Computed values

We ran OFR2 on HfTiIr4Zn2 (I-4m2) (remark: doubtful: it includes the strain energy of another functional's geometry) and found that its energy relative to the P4/mmm ordering with 100% unlike pairs is 81.72 meV per atom.
When Sr4CuAuAs2 (#107) is calculated with WC (remark: doubtful: it includes the strain energy of another functional's geometry), the energy relative to the P4/mmm ordering with 100% unlike pairs is 62.13 meV per atom.
We ran HSE06 on MgTiRh4Zn2 (#123) (P4/mmm-ordered, unlike-pair fraction 33%) (remark: doubtful: it includes the strain energy of another functional's geometry) and found that its energy relative to the P4/mmm ordering with 100% unlike pairs is 11.55 meV per atom.
When MgMnRu4Ga2 (#123) (P4/mmm-ordered, unlike-pair fraction 67%) is calculated with OFR2 (remark: doubtful: it includes the strain energy of another functional's geometry), the energy relative to the P4/mmm ordering with 100% unlike pairs is 11.05 meV per atom.
When Rh4CuZnGa2 (#123) (P4/mmm-ordered, unlike-pair fraction 67%) is calculated with SOGGA (remark: doubtful: it includes the strain energy of another functional's geometry), the energy relative to the P4/mmm ordering with 100% unlike pairs is 19.74 meV per atom.
When Ti2Co4GaAl (P4/mmm) (P4/mmm order with 33% unlike pairs) is calculated with PET-OMat-S (machine-learned potential), the energy relative to the P4/mmm ordering with 100% unlike pairs is 88.20 meV per atom.
We ran PET-OMat-S (machine-learned potential) on MgRh4ZnGa2 (#123) (P4/mmm-ordered, unlike-pair fraction 67%) and found that its energy relative to the P4/mmm ordering with 100% unlike pairs is 14.57 meV per atom.